compound, symmetry, system, method, remark, result
amorphous Si3N4 surface bearing 4.3 fluorine atoms and 4.3 NH groups per square nanometer, -, "etch step (*N)2(*NH)SiF + CHF3(g) → (*N)2SiF2 + *NH(CHF2) (CHF3 breaking the Si-N back bond (to *NH)), Si site, starting coordination 1 F (1.59 Å) + 3 N (1.69, 1.80, 1.84 Å), rupture of the 1.69 Å bond, lateral cell area 1.16 nm²", HSE06-D3(BJ)//r²SCAN+rVV10, "not checked against measurements; one patch of a glass that a learned potential made; one site of one small amorphous model; other bonds change too; the surface is metastable, as it has a lower form", reaction energy from separated reactants to product at the most favorable site found 1.64 eV
molybdenum monophosphide, "P-6m2, hexagonal", migration of the platinum interstitial, DFT-r2SCAN, not checked against measurements, "barrier to migration parallel to the (001) plane 1.97 eV; migration barrier in all three dimensions 2.01 eV; transition-state solution energy of Pt, highest saddle, vs. elemental bulk Pt 7.49 eV"
clean cobalt (0001) surface, -, "ordered monolayer of the thiol C12H10S (R-SH → RS* + ½ H2, R = biphenyl-4-yl), 2-molecule cell, 3.81 molecules/nm²", optB88-vdW on rev-vdW-DF2 geometries, not checked against measurements, monolayer formation energy per molecule from the uncoated substrate and the vapor (negative values favorable) -2.56 eV
4H-SiC, P63mc, "B on Si's site next to Sc on Si's site, 4H polytype, charge -1, spin 1/2, on the hexagonal site of Si and the quasi-cubic site of Si, about Cs symmetry", DFT-HSE06, -, N↑ − N↓ summed over all B atoms -0.01 electrons; N↑ − N↓ summed over all C atoms 0.87 electrons; N↑ − N↓ summed over all Sc atoms 0.11 electrons; N↑ − N↓ summed over all Si atoms 0.03 electrons
otherwise clean 2×2-reconstructed GaAs(111)A, -, "reaction PH3(g) + Cl* → PH2* + HCl(g) (exchange with a surface group; the molecule's H atom bonds to the surface group's Cl atom, and the rest of the molecule stays on the surface) at a surface Ga atom, H adsorbed on a neighbouring As atom, 1.66 nm² slab cell", r²SCAN+rVV10, the saddle may be that of another motion, "d(H–Cl) at the TS (bond formed) 1.31 angstrom; d(P–H) at the TS (bond cleaved) 2.94 angstrom; d(Ga–Cl) at the TS (bond cleaved) 2.75 angstrom; ν_i(TS), lower bound 192 1/cm"
non-crystalline In–Ga–Zn oxide with [In]:[Ga]:[Zn] = 5:1:3, -, "O atom (bonded to 1 In, 1 Ga and 1 Zn at 1.83 to 2.13 Å), non-defective cell, melt-quench realization 5", LAK on r²SCAN geometries, such values missed their lab check; a learned potential made the glass, ¹⁷O NMR quadrupolar coupling parameter C_Q 3.98 MHz
non-crystalline In–Ga–Zn oxide with [In]:[Ga]:[Zn] = 1:2:1, -, "O atom (bonded to 2 Ga and 2 Zn at 1.88 to 2.14 Å), non-defective cell, melt-quench realization 5", LAK on r²SCAN geometries, "such values missed their lab check; a learned potential made the glass; the sign means little, as η is near 1", ¹⁷O NMR quadrupolar coupling parameter C_Q -1.66 MHz
elementary step CHNH2* → CHNH* + H* at the Al/Ru-terminated (110) surface of RuAl, -, -, r²SCAN+rVV10//rev-vdW-DF2, the same calculation in rev-vdW-DF2 missed its lab check; the slab's lower magnetic state isn't used, E_a from the adsorbed reactant 0.96 eV
reaction Al(C2H5)3* → Al(C2H5)2* + C2H5* on Al-terminated γ-TiAl(110) precovered with 8.8 CH3 per nm², -, 1.37 nm² surface supercell, harmonic transition-state theory on r²SCAN+rVV10//rev-vdW-DF2, "the same calculation in rev-vdW-DF2 missed its lab check on clean surfaces' barriers; the surface itself rearranges; the layer has a lower arrangement that the search missed; the search may have missed a lower arrangement of the layer; may include a further rebuilding of the surface; the layer is metastable; the slab's lower magnetic state isn't used; may be too fast, as any rise to the separated fragments isn't counted", lg(k_fwd/s⁻¹) at 200 °C -3.9; lg(k_fwd/s⁻¹) at 300 °C -1.4; lg(k_fwd/s⁻¹) at 400 °C 0.3
H_i in low-density a-InGaZnO4 (ρ = 5.53 g/cm³), -, realization no. 2 of the 168-atom cell, HSE06 + transition-state theory with r²SCAN prefactors, "a learned potential made the glass; the activation energy is too high, to judge by measurements", lg(D / cm² s⁻¹) at 100 °C for q = +1 -18.4; lg(D / cm² s⁻¹) at 200 °C for q = +1 -15.0; lg(D / cm² s⁻¹) at 300 °C for q = +1 -12.7
the product complex of the gas-phase protolysis PtF6 + CH3C(O)OH → Pt(CH3C(O)O)F5 + HF, -, triplet, ωB97M-V//ωB97X-D3(BJ), not checked against measurements; strong spin-orbit coupling is left out, H − H(separated reactants) at 298 K -159.3 kJ mol⁻¹
ruthenia, "P42/mnm, tetragonal", "rutile type, tensile loading in the [100] direction, transverse and shear stresses relaxed", DFT-r2SCAN, "run without spin, though a magnetic state lies lower at the highest stress; past the first instability in r2SCAN", transverse strain along [010] at 32.5% tensile strain -17.4 %
an N vacancy near the interface of Al2O3 on Al0.25Ga0.75N(0001), -, "1.5 Å into the Al0.25Ga0.75N from interface 1, the Ga face, (0001), of Al0.25Ga0.75N against Al2O3", HISS, one site in one model; a metastable level in HSE06; the defect moves or rebonds away from this site; a lower state of another sort isn't counted; the same calculation in HSE06 missed its lab check, "ε(+3/+2) − E_VBM, Al0.25Ga0.75N 2.12 eV"
titanium incorporated on the aluminum sublattice at the Σ5 (210) symmetric tilt grain boundary about [001] in CsCl-type NiAl, -, areal solute density 1.36 atoms/nm², RPBE, not checked against measurements, "segregation energy at the most favourable site relative to the corresponding bulk NiAl site, negative if bound -0.56 eV"
non-crystalline In–Ga–Zn oxide with [In]:[Ga]:[Zn] = 2:3:1, -, "O atom (bonded to 1 In, 1 Ga and 1 Zn at 1.84 to 2.07 Å), non-defective cell, melt-quench realization 7", LAK on r²SCAN geometries, such values missed their lab check; a learned potential made the glass, ¹⁷O NMR quadrupolar coupling parameter C_Q 5.18 MHz
tungsten silicide, "I4/mmm, tetragonal", potassium-on-silicon substitution, DFT-r2SCAN, not checked against measurements; may not be converged with the cell's size, "K impurity formation energy, referenced to bulk K and bulk Si 7.05 eV"
amorphous SiO2 with one OH group per six Si atoms (Si36O75H6 model), -, "reaction Si-OH + CH3OH → Si-OCH3 + H2O of one molecule with one Si-OH bond, at one 1.62 Å bond picked for a low product, with the attacked Si bonded to 4 O, and the leaving O to 1 H and 1 Si at an angle of 115° to the bond, at the transition state", r²SCAN+rVV10, the glass is a bond-switching model, Bader charge on Si at the site of attack 3.27 e; net Bader charge on the departing O -1.39 e; net atomic charge of the molecule's O from Bader analysis -1.32 e; Bader charge on the transferred H atom 0.65 e
[Hg(NO3)2(H2O)4] dissolved in water, -, "distorted octahedral, singlet, ligand bound by 2 O; ligand, in any protonation state: nitrate", ωB97M-V/SMD//B3LYP-D4 with no outer waters, -, q_IAO(Hg) 1.52 e; average IAO charge per NO3 ligand -0.86 e; average IAO charge per water ligand 0.05 e; intrinsic atomic orbital (IAO) charge of the most positive hydrogen 0.433 e
"perovskite SrTiO3:Ba,Hf (2 Ba_Sr + 2 Hf_Ti per 8 f.u.)", -, "SQS (one configuration), zero-stress relaxation, monoclinic Cc, pseudocubic a ≤ b ≤ c, single domain at 0 K, constant strain (clamped)", DFT-PBEsol, "the same calculation in r2SCAN+rVV10 missed its lab check; seems to include a switch that may be irreversible; the cell is polar, so this may be a frozen ferroelectric's response; omits the quantum motion that keeps real SrTiO3 non-polar", b-axis relative permittivity between −1 and +1 MV/cm 163; induced polarization along b at 1 MV/cm (stiffer sense) 5.65 μC/cm²; ESD at 1 MV/cm along b (stiffer bias polarity) 2.63 J/cm³; electric-field-induced polarisation under 1 MV/cm in the more polarisable sense of the b axis 22.96 μC/cm²; stored energy density at 1 MV/cm along the b axis for the softer field polarity 7.50 J/cm³
F/Si(100)-(2×1) with F-Si-Si-F dimers, -, "etch step (*O)(*Si)(*SiF)SiF + HF(g) → (*O)(*Si)SiF2 + *SiHF (HF breaking the Si-Si dimer bond; O inserted in one of its back bonds), 1.18 nm² supercell", r²SCAN+rVV10, this method missed its lab check on barriers, ΔE‡ relative to the adsorbed reactants 1.63 eV
iridium(IV) oxide, "P42/mnm, tetragonal", "bound S–vacancy pair, with the vacancy on the O site,, S coordination: 3 Ir + 1 O", DFT-r2SCAN, -, net Bader charge of sulfur -0.09 e; S Bader volume 14.4 Å^3
"hydroxylated rutile SnO2(110), with 4.7 terminal OH and 4.7 bridging OH per nm²", -, "ordered monolayer of the silanetriol C4H12O3Si (O-H* + R-Si(OH)3 → O-Si(OH)2R* + H2O, R = butyl), 2-molecule cell, 4.66 molecules/nm²", optB88-vdW on rev-vdW-DF2 geometries, not checked against measurements; sensitive to the slab's thickness; the silanes aren't cross-linked; includes a rearrangement of the surface, monolayer formation energy per molecule from the uncoated substrate and the vapor (negative values favorable) -0.79 eV
reaction Al(iPr-amd)I* → AlI* + iPr-amd* on Al/Cu-terminated η2-CuAl(001) (axes b < c < a), -, "iPr-amd: N,N'-diisopropylacetamidinate", RPBE//rev-vdW-DF2, -, E_a from the adsorbed reactant 0.85 eV
"tetragonal ZrO2:Y,V (P42/nmc, 6.25% Y and 6.25% V relative to all cations)", -, "fully relaxed, single Zr28Y2V2O64 SQS", DFT-HSE06, "not checked against measurements; the tetragonal cell is distorted, and is tetragonal only on average", short lattice constant of the pseudocubic cell 5.086 angstrom; intermediate edge length of the pseudocubic cell 5.115 angstrom; longest cell edge in the pseudocubic setting 5.205 angstrom
amorphous In-Ga-Zn oxide (In:Ga:Zn = 1:1:2), -, "In atom (bonded to 5 O; 2.80 Å from the defect) at an O vacancy holding one H (charge +1; as H on metal; the missing O was bonded to 1 In and 2 Zn; nearest metals Zn at 1.9 Å, Zn at 1.9 Å, In at 2.8 Å, Ga at 3.2 Å and Ga at 3.4 Å)", DFT-r2SCAN, "such values missed their lab check, which had only other elements; a learned potential made the glass", ¹¹⁵In nuclear quadrupole coupling constant (C_Q) -421 MHz; EFG asymmetry parameter η 0.30
HfSiO4, I41/amd, "Sc on Hf's site, net spin 1 μB at charge 0 and 0 μB at charge -1", DFT-HSE06, the same atoms are lower as another defect; such energies were too low in their lab check, "vertical optical emission energy, conduction band to defect, charge 0 before capture 5.39 eV; vertical optical ionization energy, hole to the valence band, initial charge state 0 1.85 eV"
gaseous SbBr2(NH2), -, name: amidodibromoantimony, binary-encounter-Bethe (BEB) theory on G0W0 levels//ωB97X-D3(BJ), not checked against measurements, total electron impact ionisation cross-section at 70 eV 15.9 Å²; total electron impact ionisation cross-section at 100 eV 14.8 Å²; total electron impact ionisation cross-section at 200 eV 11.1 Å²; total electron impact ionisation cross-section at 500 eV 6.20 Å²; total electron impact ionisation cross-section at 1000 eV 3.68 Å²
the aqueous cleavage of the Hf-O bond of Hf(OH)3-OZr(OH)3 (a cluster model of doped or mixed HfO2) by H2O2 (keeping its O-O bond), -, "3 further explicit waters, etchant at 1 mol/L, a path on which the metal first binds the new group", r²SCAN-D4/SMD//B3LYP-D4, "this method missed its lab check; includes the metal's uptake of water; the metal may hold too few waters; forms with a further bridge, which can be much lower, were left out", "G_rel of TS4 (Hf-O scission, H transfer, T = 25 °C, isolated reactants as zero) -64.8 kJ mol⁻¹; product-complex free energy at 25 °C, referenced to the free reactants -84.2 kJ mol⁻¹"
indium substituting for hafnium near the interface of amorphous HfO2 on amorphous In2O3, -, "d = 0.4 Å from interface 1 into a-HfO2, local coordination 6 × O", DFT-r2SCAN, one site in one model; involves a charge at which the stack's own anions bond to each other; not converged with the cell's size; the same calculation in HSE06 missed its lab check, +1/-1 CTL referenced to the VBM of amorphous In2O3 0.66 eV
bulk AlP (F-43m) in which Te substitutes for 6.25% of the P (N_Te = 1.5×10²¹ cm⁻³), -, "periodic dopants in the neutral charge state, lattice vectors of the r2SCAN-relaxed undoped host, spin-orbit effects omitted", HSE06 on r²SCAN geometries, this method missed its lab check, "theoretical band-gap change ΔE_g for jellium electron doping of the pure host to the same carrier concentration -0.074 eV; optical mass of the pristine host at the same free-electron density with compensating jellium 0.433 mₑ; unscreened ħω_p (undoped host, same electron count, jellium background) 2.20 eV"
wurtzite AlN(0001) film sandwiched between two Pd(001) electrodes under short-circuit boundary conditions, -, "8 cation planes in the film, lattice mismatch taken up by straining the fcc palladium, sharp-interface monodomain model", r²SCAN+rVV10, not checked against measurements, "zero-field surface-normal polarization of the local structure at mid-thickness (layered hexagonal P6₃/mmc phase taken as P = 0) 133.9 μC/cm²; displacement field D in the middle of the film 132.8 μC/cm²; mid-film strain along the film normal, referenced to bulk with identical in-plane lattice constants -0.1 %; bulk-averaged out-of-plane polar cation–anion offset Δz_bulk 0.59 angstrom"
H2O* → OH* + H* on Ir(111) already carrying 2.9 × 10¹⁴ CH2CHCH2/cm², -, 1.03 nm² surface supercell, harmonic transition-state theory on r²SCAN+rVV10//rev-vdW-DF2, the same calculation in rev-vdW-DF2 missed its lab check on clean surfaces' barriers; any barrier to entering the layer is left out, "log10(reaction probability per collision from the gas) at 300 °C, site blocking by the layer ignored -3.3"